Computed values

compound  space group  system  theory  remark  result
CoNiSi2(001) slab  P2_1  thickness t = 4.4 Å  r2SCAN  -  electronic DOS in a window of about ±0.2 eV centered on the Fermi energy 0.508 states/eV per atom
ThPd2Ge2(100) slab  I4/mmm  thickness t = 4.3 Å  MACE-MPA-0 (machine-learned potential)  -  surface formation energy 1.22 J m-2
Rb2AgCoCl6  Fm-3m  Sn-for-Co substitution (SnCo), substituted fraction x = 1/4  HISS  -  calculated widest band gap in the vicinity of the Fermi level 1.904 eV; calculated energy gap between occupied and unoccupied states 0.000 eV; net spin magnetic moment per cell 7 μ_B; largest atomic spin magnetic moment 2.717 μ_B
NbAgIn  Cmcm  -  LDA  -  electronic DOS in a window of about ±0.4 eV centered on the Fermi energy 0.948 states/eV per atom
ordered GaP0.625As0.375  P1  S-for-As substitution (SAs) (site 3 of 3), substituted fraction x = 1/6  r2SCAN  -  lattice parameter a 3.915 angstrom; b-axis length 8.725 angstrom; unit cell dimension c 10.39 angstrom; mean distance between the dopant and its 4 nearest neighbours 2.465 angstrom; relative variation of the volume per atom 0.227 %
RuAgO3  Pmmm  neutral O self-interstitial (O_i), cell size N_atoms = 30  PBEsol  -  electronic DOS in a window of about ±0.4 eV centered on the Fermi energy 0.543 states/eV per atom
CsPSSe2  Immm  -  HISS  -  calculated energy band gap 2.81 eV
ZrVS2Se2  P2/m  ultrathin sheet, 1-layer slab  r2SCAN+D3(BJ)  -  electronic DOS in a window of about ±0.2 eV centered on the Fermi energy 0.292 states/eV per atom; spin polarisation of the electronic states near the Fermi level 75.59 %; largest atomic spin magnetic moment 1.330 μ_B
V5Sb4(110) slab  I4/m  thickness t = 20.7 Å  PBEsol  -  surface formation energy 0.70 J m-2
ordered Cd0.2Zn0.8Se0.8Te0.2(100) slab  I-4m2  thickness t = 8.2 Å  HSE06  -  calculated energy band gap 2.42 eV
TaW2S4Se2  -  vanadium-for-Ta substitution in a sheet, substituted fraction x = 1/5  PBEsol  doubtful  work function Φ 5.38 eV
MgPt2In(100) slab  I4/mmm  thickness t = 4.2 Å  r2SCAN  -  average nearest-neighbor distance ⟨dNN⟩ 2.666 angstrom; extent of the slab's atomic coordinates along the surface normal 2.731 angstrom; shortest interatomic distance 2.644 angstrom
TaW2Mo(010) slab  Imm2  thickness t = 6.7 Å  HSE06  -  calculated energy band gap 0.00 eV
Ba2UCuO6  I4/m  (100) surface, 11.4 Å film  PBEsol  -  average nearest-neighbor distance ⟨dNN⟩ 2.090 angstrom; extent of the slab's atomic coordinates along the surface normal 10.61 angstrom; shortest interatomic distance 1.801 angstrom
ScNi2P2  P-3m1  Nb-for-Sc substitution (NbSc), substituted fraction x = 1/6  AM05  doubtful: it includes the strain energy of another functional's geometry  substitution energy E_sub 0.90 eV
ordered Rb1.5K0.5AgP  Pm  Hg-for-Ag substitution (HgAg), substituted fraction x = 1/8  r2SCAN  -  substitution energy E_sub 0.83 eV